Calculated properties

| Compound | Case | Functional | Remark | Result |
|---|---|---|---|---|
| methylated amorphous SiO2 (a model of SiOCH), with 2.8 Si-CH3 and 1.4 OH per nm² | reaction O-H* + Ru(PhEt)(Et-chd) → O-Ru(PhEt)(Et-chd·H)* (Ru(PhEt)(Et-chd) = (1-ethyl-1,4-cyclohexadiene)(ethylbenzene)ruthenium) at a full inhibitor layer of (dimethylamino)trimethylsilane (bound by SiMe3(NMe2) + H* → SiC3H9* + C2H7N; 0.7 per nm²), 1.45 nm² cell | ωB97M-V//r2SCAN+rVV10 | not checked against measurements; one patch of a glass that a learned potential made; the slab may have a lower form | adsorbed-product state energy with respect to the isolated reactants -0.26 eV |
| IrCl(CO)3* + B* -> Ir(CO)3* + BCl* on Ir (111) | - | RPBE//rev-vdW-DF2 | this method puts whole depositions too far uphill | energy change of the surface reaction, each species adsorbed on its own -1.34 eV |
| CH3C(C)CH* + O* -> CH2C(C)CH* + OH* on Ru (10-15) | - | RPBE//rev-vdW-DF2 | not checked against measurements | energy change of the surface reaction, each species adsorbed on its own 0.73 eV |
| a-WO3 with 4.1 OH/nm² (W native oxide model) | reaction Hf(NMe2)4 → HfC8H24N4(H2)* (in which the surface's O-H bond parts, with what it took from the surface in brackets; Hf(NMe2)4 = tetrakis(dimethylamido)hafnium), supercell area of 1.46 nm² | ωB97M-V//r2SCAN+rVV10 | not checked against measurements; one patch of a glass that a learned potential made | adsorbed-product state energy with respect to the isolated reactants -3.63 eV |